Simulation summary

* orthorhombic TaSbO5 (space group Pmmm, #47): PBE average volume per atom 14.5 Å^3/atom
* Ge2SbAlS5, sheet, +1.6% biaxial strain in its plane: SevenNet-l3i5 (machine-learned potential) elastic strain energy 2.316 meV atom⁻¹, average in-plane stress σ2D (+ tensile, − compressive) 1.795 N/m